First-principles data

1. W2Mn3Si(11-20) surface (No. 194): r²SCAN surface energy 2.44 J/m²
2. CsHgHF6 (No. 8): HSE calculated least direct gap 2.06 eV
3. ZrTiAl(11-20) surface (No. 194): r²SCAN surface energy 1.83 J/m²
4. Bi8ScIr7O32 (No. 1): r2SCANh (remark: the magnetic order is undecided) net magnetic moment 0.05 μB per atom
5. MgCd2Te3(010) surface (No. 9): HSE06, as a correction to r2SCAN+rVV10 ionisation energy by HSE06 6.00 eV, electron affinity by HSE06 3.85 eV
6. Cs2Mg3SnP4 (Cm): the study of doping limits (r2SCAN, against HSE06's band edges) n-type doping limit below the conduction-band bottom -0.47 eV, p-type doping limit above the valence-band top 0.61 eV
7. ZrTaN3 (Pnma): r²SCAN density 9.72 g/cm³, cohesive energy 7.07 eV/atom
8. Cu2CdSnSeS3 (No. 8): r²SCAN density 5.04 g/cm³, energy above competing phases 18 meV/atom, cohesive energy 3.43 eV/atom